Calculated properties

| Formula | Space group | System | Theory | Remark | Result |
|---|---|---|---|---|---|
| Au8Ga2Sb(110) | C2/m | slab thickness = 3.7 Å | HSE | - | average DOS within approximately ±0.2 eV of the Fermi level 0.206 states/eV per atom |
| Mg3Y3IrPt2 | P-62m | - | GGA-PBEsol | - | average DOS within approximately ±0.2 eV of the Fermi level 0.638 states/eV per atom; modulus of rigidity (Hill average) 31.76 GPa; VRH-averaged elastic modulus E 85.65 GPa; C11 131.6 GPa; C12 72.12 GPa; C13 79.01 GPa |
| Ti7Ni3 | P63mc | (10-10) surface, 13.5 Å film | HSEsol | - | average DOS within approximately ±0.2 eV of the Fermi level 0.649 states/eV per atom |
| SrLaSi4(100) | I-4m2 | slab thickness = 6.6 Å | HISS+SOC | - | average DOS within approximately ±0.2 eV of the Fermi level 0.318 states/eV per atom |
| Pt2B | - | (10-11)-oriented film, film thickness ~10 Å | HSE | - | average DOS within approximately ±0.2 eV of the Fermi level 0.246 states/eV per atom |
| Ti2Bi(100) | I4/mmm | slab thickness = 8.1 Å | HSE | - | average DOS within approximately ±0.2 eV of the Fermi level 0.881 states/eV per atom |
| VRh(100) | Cmmm | slab thickness = 11.5 Å | vdW-DF | - | average DOS within approximately ±0.2 eV of the Fermi level 1.218 states/eV per atom |
| TiRuRhZn(110) | F-43m | slab thickness = 10.6 Å | r²SCAN+SOC | - | average DOS within approximately ±0.2 eV of the Fermi level 0.504 states/eV per atom |
| RhAuSn2(11-20) | P-3m1 | slab thickness = 10.4 Å | GGA-PBEsol | - | average DOS within approximately ±0.2 eV of the Fermi level 0.481 states/eV per atom |
| IrSi | P21/c | (010) surface, 20.5 Å film | HISS | - | average DOS within approximately ±0.2 eV of the Fermi level 0.116 states/eV per atom |
| CaMg4Ag2 | P42/mnm | (001) surface, 9.1 Å film | DFT-LDA | doubtful | average DOS within approximately ±0.2 eV of the Fermi level 0.332 states/eV per atom |
| Hf2RuGe2(100) | P4/mbm | slab thickness = 6.4 Å | r²SCAN | - | average DOS within approximately ±0.2 eV of the Fermi level 0.632 states/eV per atom |
| Mg3RhCu2In3 | - | (10-10) film, about 13 Å thick (on the ordered crystal's own axes) | HSE | - | average DOS within approximately ±0.2 eV of the Fermi level 0.386 states/eV per atom |
| PtB(10-10) | P-3m1 | slab thickness = 15.9 Å | r²SCAN+SOC | - | average DOS within approximately ±0.2 eV of the Fermi level 0.178 states/eV per atom |
| AgCu2Zn3 | P4/mmm | - | WC | - | average DOS within approximately ±0.2 eV of the Fermi level 0.233 states/eV per atom |
| Co3Al4 | R-3m | - | DFT-LDA | - | average DOS within approximately ±0.2 eV of the Fermi level 0.708 states/eV per atom |